Simulation summary

Crystal; System; Method; Remark; Forward barrier from the adsorbed state [eV]; ETS relative to the separated reactants [eV]; Ea,rev (from adsorbed products) [eV]; Overall barrier height including desorption, max(Ej − Ei) over all states i and later states j [eV]
α-cristobalite SiO2(101) with a single-silanol density of 4.9 nm⁻²; "reaction O-Mg(C5H5)* + H2O2 → O-Mg(OOH)* + CpH (co-reactant's ligand exchange; following O-H* + MgCp2 → O-Mg(C5H5)* + CpH; the grafted Mg is bonded to one O and one OH of the surface), A_cell = 1.63 nm²"; rev-vdW-DF2//r2SCAN+rVV10; "r2SCAN+rVV10 missed its lab check on barriers; a lower path may exist"; 0.32; -0.53; 0.43; 0.66